Simulation summary

| Formula | System | Method | Remark | Result |
|---|---|---|---|---|
| aqueous cleavage of the Si-O bond of Si(CH2NH2)(OH)2-OSiH3 (a cluster model of a low-k film or a silane's monolayer) by HF with H3O⁺ | associative mechanism, 3 additional explicit waters, preformed etchant complex at 1 mol/L | PBE0-D3(BJ)/SMD//B3LYP-D4 | this method missed its lab check; the change with temperature is unreliable | log₁₀(k<sub>TST</sub>/s⁻¹) per bond (80 °C, [preassociated etchant] = 1 M) 8.4 |
| SiO<sub>2</sub>(101) (α-cristobalite, OSiMe3: 2.4 nm⁻², OH: 2.4 nm⁻²) | Cl atom (bonded to Si of the surface) of reacted Cl2 (split into CH3Cl (with CH3 from the slab, with no bond to the surface) and Cl (on Si)), at a coverage of 0.61/nm² | r2SCAN ΔSCF on r2SCAN+rVV10 geometries | not checked against measurements; one of several forms of this termination; other products may be lower | chemical shift ΔE<sub>b</sub> of the chlorine 2p3/2 binding energy relative to chlorine bonded to chlorine in Cl<sub>2</sub> vapour -3.51 eV; initial-state contribution to the Cl 2p3/2 core-level shift relative to Cl bonded to Cl in gas-phase Cl<sub>2</sub> -2.32 eV; final-state effect on the chlorine 2p3/2 core-level shift from chlorine bonded to another Cl atom in an isolated Cl<sub>2</sub> molecule -1.19 eV |
| gas-phase dissociation GaH(NMe2)2 → Ga(NMe2)2 + H | - | B2GP-PLYP-D3(BJ)//ωB97X-D3(BJ) | not checked against measurements | BDE at 0 K 3.42 eV |
| gas-phase dissociative electron attachment e⁻ + ZnEt(NEt2) → Zn(NEt2)⁻ + C2H5 | - | r2SCAN-D4//ωB97X-D3(BJ) | not checked against measurements | 0 K thermochemical threshold energy 1.52 eV |